(100)-oriented AgPt5 surface in Cmmm, 7.9 Å thin film / BEEF-vdW / theoretical band gap 0.0 eV